Simulation summary

compound & symmetry & case & theory & remark & result \\
\hline
Si$_{0.5}$Ge$_{0.5}$(100)-(2×1) with one H on each dimer atom, after exchanging 1.6 H per nm² for F & - & surface unit cell of 1.23 nm² & r2SCAN+rVV10 & one random arrangement of the alloy & number of back bonds broken in the simulation cell 0.0 \\
H interstitial near the amorphous HfO$_2$/amorphous InGa$_3$Zn$_2$O$_8$ interface & - & amorphous HfO$_2$ layer, 3.8 Å away from interface 2, bonded to 1 oxygen when the charge is +1 and to 3 hafnium when it is -1 & HISS & one site in one model; one charge is only metastable; includes a wider rearrangement of the stack; the same calculation in HSE06 missed its lab check & E$_t$ − E$_v$ (+1/-1), a-InGa$_3$Zn$_2$O$_8$ 4.31 eV \\
3C-silicon carbide & F-43m & carbon vacancies, q = +2, defect density 1×10²⁰ cm⁻³, without phonon-carrier scattering & r2SCAN + T-matrix and Boltzmann transport & this method missed its lab check on dopants that give free carriers; the defect's scattering is probably a little low; may not be converged in the phonon mesh; a lower structure may have been missed; this charge state may not be the stable one & phonon thermal conductivity at 200 K 342 W/mK; phonon thermal conductivity at 400 K 180 W/mK; phonon thermal conductivity at 600 K 128 W/mK \\
GaAs (F-43m) with Cd on 6.25% of the Ga sites (1.4×10²¹ cm⁻³) & - & periodic array of neutral dopants, at the undoped r2SCAN lattice, no spin-orbit coupling & TASK on r2SCAN geometries & not checked against measurements & E$_{VBM}$ − E$_F$ 0.318 eV; Fermi level position below the conduction band minimum 1.808 eV \\
gas-phase dissociative ionization e⁻ + GaMe2(NMe2) → GaMe(NMe2)⁺ + CH3 + 2 e⁻ & - & - & r2SCAN-D4//ωB97X-D3(BJ) & not checked against measurements & 0 K thermochemical threshold energy 9.22 eV \\
orthorhombic LuCoGe$_2$ & Cmcm & r2SCAN-relaxed structure, a < c < b & DFT-r2SCAN & - & mean Fermi velocity v$_F$ 6.32 ×10⁵ m/s \\
aqueous Si(OH)$_3$-NHSi(CH$_3$)$_3$ + H$_3$PO$_4$ reaction (Si–N cleavage, SiCN cluster model) & - & 3 added explicit waters, c(etchant) = 1 mol/L, along the associative path & LC-ωPBE-D3(BJ)/SMD//B3LYP-D4 & this method missed its lab check & complexation free energy at 25 °C (reactant complex minus separated reactants) 0.9 kJ mol⁻¹; G(TS1) − G(separated reactants) for Si–O formation at 25 °C 13.7 kJ mol⁻¹; ΔG of the adduct intermediate with respect to the separate reactants at 25 °C -4.4 kJ mol⁻¹; Gibbs free energy of TS2 (Si–N bond cleavage with H transfer) relative to the separated reactants at 25 °C 19.9 kJ mol⁻¹; G(product complex) − G(separated reactants) at 25 °C -64.4 kJ mol⁻¹ \\
gas-phase reaction CoF(CO)⁻ → Co(CO) + F⁻ & - & - & ωB97M-V//ωB97X-D3(BJ) & not checked against measurements; spin-contaminated & ΔE$_{diss}$(0 K) 3.62 eV \\
AlEt3 adsorbed on hydroxylated monoclinic HfO2(-111), with 2.3 terminal OH and 2.3 bridging OH per nm² & - & undissociated, 0.76 molecules/nm² & ωB97M-V//r2SCAN+rVV10 & not checked against measurements; counts from the monomer, though the vapour can be largely dimers; a bond of the surface opens & adsorption energy (negative if bound) -2.28 eV \\
methylated amorphous SiO$_2$ with 2.8 × 10¹⁴ Si-CH$_3$/cm² and 1.4 × 10¹⁴ OH/cm² (SiOCH model) & - & reaction OH* + OctSH → C8H17S* + H2O (OctSH = 1-octanethiol), lateral cell area 2.90 nm², under 10 Pa of gas & transition-state theory on r2SCAN+rVV10 & this method missed its lab check on sticking probabilities; one patch of a glass that a learned potential made; the slab may have a lower form & activation energy for reaction out of the adsorbed state from the Arrhenius equation at 250 °C 1.51 eV; log10 of the prefactor of the reaction from the adsorbed state in s⁻¹ at 250 °C 11.2; log10 of the surface reaction rate constant relative to the adsorbed state, k in s⁻¹, T = 250 °C -3.4; common logarithm of the rate coefficient for the reverse process (per second) at 250 °C 5.5; log10 of the fraction of impinging molecules that react at 250 °C -14.7 \\
SiCl$_4$ + SiH$_2$I$_2$ → SiCl$_3$I + SiH$_2$ClI (gas-phase ligand exchange) & - & - & transition-state theory with Eckart tunneling on PBE0-D3(BJ)//ωB97X-D3(BJ) & not checked against measurements & log₁₀ of the second-order rate constant (cm³ molecule⁻¹ s⁻¹) in the infinite-pressure limit at 100 °C -38.3; log₁₀ of the second-order rate constant (cm³ molecule⁻¹ s⁻¹) in the infinite-pressure limit at 200 °C -33.4; log₁₀ of the second-order rate constant (cm³ molecule⁻¹ s⁻¹) in the infinite-pressure limit at 300 °C -30.1; log₁₀ of the second-order rate constant (cm³ molecule⁻¹ s⁻¹) in the infinite-pressure limit at 400 °C -27.8 \\
gas-phase reaction InEt3 + NH3 → InEt2(NH2) + C2H6 & - & - & transition-state theory on ωB97M-V//PBE0-D3(BJ) & not checked against measurements; the barrier from the reactants' complex may be much higher & log10 of the rate per molecule in s⁻¹ at a co-reactant partial pressure of 100 Pa and 200 °C -5.1; log10 of the rate per molecule in s⁻¹ at a co-reactant partial pressure of 100 Pa and 300 °C -3.7; log10 of the rate per molecule in s⁻¹ at a co-reactant partial pressure of 100 Pa and 400 °C -2.8 \\
HfNiGe & Pnma & r2SCAN structure, axes b < a < c & DFT-PBEsol & - & ρ₀λ product along a (constant mean free path approximation) 146 ×10⁻¹⁶ Ω m²; resistivity–mean free path product for transport along b, constant-λ approximation 78.5 ×10⁻¹⁶ Ω m²; ρλ along the c axis at constant λ 101 ×10⁻¹⁶ Ω m²; ρ×λ figure of merit (constant mean free path, from the isotropic average of the conductivity tensor) 102 ×10⁻¹⁶ Ω m² \\
AlH$_2$(acac)* → AlH$_2$* + acac* on Ru(0001) & - & acac: acetylacetonate & rev-vdW-DF2 & this method puts whole depositions too far uphill & reaction energy at infinite separation of the adsorbed species 1.03 eV \\
bare Cu(111) surface & - & bis(ethylcyclopentadienyl)ruthenium adsorbed on a full inhibitor layer of ethanethiol (bound by EtSH → C2H5S* + ½ H2; 6.1 per nm²), less one molecule per cell,, lateral cell area 1.48 nm², under 10 Pa of gas & transition-state theory on r2SCAN+rVV10 & not checked against measurements; with estimated vibrations & log₁₀ of the equilibrium fractional surface coverage of the undissociated molecule at 250 °C, reactions excluded -7.6 \\
InGaZnO4 (R3m) with Ge on 11.1% of the In sites (1.4×10²¹ cm⁻³) & - & crystal with Ga and Zn in separate layers, periodic array of neutral dopants, at the undoped r2SCAN lattice, no spin-orbit coupling & TASK on r2SCAN geometries & the same calculation in HSE06 missed its lab check & c-axis optical effective mass of the undoped host at the same electron density in the rigid-band approximation 0.557 m0; optical effective mass normal to c of the undoped host at the same electron density in the rigid-band approximation 0.444 m0 \\